## Al2In2PAsSb2 in Cm, -0.5% uniaxial strain along [100]
HISS results
calculated minimum direct band gap: 0.814 eV
energy relative to the unstrained structure: 0.238 meV atom⁻¹
axial stress under uniaxial loading (tensile positive): -0.554 GPa

## irarsite (IrAsS) in P2_13
PBE0 results
calculated minimum direct band gap: 3.812 eV

## ordered AlAs0.4Sb0.6 in Imm2
evGW0@PBEsol results
calculated minimum direct band gap: 1.423 eV

## Cu2GeS2Te in Imm2, +2% axial strain along [010] at fixed cross-section
HSE12s results
calculated minimum direct band gap: 1.343 eV